Computed values

With rev-vdW-DF2, we obtain for a nanosheet of monoclinic InBr3 (space group C2/m, no. 12) (3 layers thick) an electron affinity (EA) of 4.88 eV.
Calculations on the (11-20) surface of KScSeTe (space group R3m) (8.2 Å film) with HSE03 yield an electron affinity (EA) of 2.64 eV.
Calculations on a sheet of SbS2 (space group C2/m) (4 layers) with r2SCAN+D3(BJ) yield an electron affinity (EA) of 3.73 eV.
With DFT-PBEsol, we obtain for the (11-20) surface plane of rhombohedral PtMgO3 (space group R3c, no. 161) (10.3-Å-thick slab) an electron affinity (EA) of 5.97 eV.
Calculations on a film with its surfaces parallel to the (100) planes of PdF4 (thickness ≈ 12 Å) with DFT-PBEsol yield an electron affinity (EA) of 8.61 eV.
With DFT-r2SCAN, we obtain for the (11-20) surface of SnGe4SSe4 (space group R3m) (5.9 Å film) an electron affinity (EA) of 4.26 eV.
Calculations on the (100) surface of TiGeO4 (space group I-4m2) (3.7 Å film) with DFT-r2SCAN yield an electron affinity (EA) of 4.38 eV.
Calculations on the (110) surface plane of cubic K2RbP (space group Fm-3m, no. 225) (14.0-Å-thick slab) with HISS yield an electron affinity (EA) of 1.78 eV.